DFT results

SrPt3Cu2 (P6/mmm); LAK (remark: doubtful); DOS within ~0.2 eV of E_F 0.429 states/eV per atom
HfRu2In (Fm-3m); r2SCAN; DOS within ~0.2 eV of E_F 0.973 states/eV per atom; mean magnitude of the group velocity on the Fermi surface 3.038 10⁵ m/s; polarization-averaged intraband plasma energy 4.160 eV; ⟨ρλ⟩ (orientational average) 10.39 10⁻¹⁶ Ω m²
Ru3Pt2Ni (P4/mmm), under biaxial strain of -0.75% in the (100) plane; WC; DOS within ~0.2 eV of E_F 1.291 states/eV per atom
Co3Ag3O4 (R-3m); LDA (remark: not the ground state); DOS within ~0.2 eV of E_F 1.502 states/eV per atom; spin polarization near the Fermi level -48.40 %; largest local magnetic moment (spin contribution) 1.919 Bohr magnetons
CoSi (Pnma); OFR2; DOS within ~0.2 eV of E_F 0.536 states/eV per atom
ZrPtPdAu (Pmmm); MGGAC; DOS within ~0.2 eV of E_F 1.189 states/eV per atom; mean magnitude of the group velocity on the Fermi surface 2.235 10⁵ m/s
hexagonal diamond Sn, under biaxial strain of -1% in the (0001) plane; PBEsol+SOC; DOS within ~0.2 eV of E_F 0.076 states/eV per atom
MoRuIrO6 (P3m1); r2SCAN; DOS within ~0.2 eV of E_F 0.252 states/eV per atom; spin polarization near the Fermi level 8.91 %; largest local magnetic moment (spin contribution) 1.369 Bohr magnetons